First-principles data

bare Ir(111) surface relative to amorphous SiO2 with 4.1 OH nm⁻², initial uptake of bis(cyclopentadienyl)ruthenium with no inhibitor, partial pressure of the precursor: 10 Pa; transition-state theory on rev-vdW-DF2//r2SCAN+rVV10 (no better than guessing on published processes) (remark: this method missed its lab check on sticking probabilities; first steps on ideal surfaces, not a film's selectivity; one patch of a glass that a learned potential made; the slab has a lower form; this approach missed its lab check on selectivity; uptake on Ir(111) may be too high); log10 uptake rate on Ir(111) minus log10 uptake rate on SiO2 at 150 °C: 18.1; log10 uptake rate on Ir(111) minus log10 uptake rate on SiO2 at 250 °C: 14.6; log10 uptake rate on Ir(111) minus log10 uptake rate on SiO2 at 350 °C: 12.2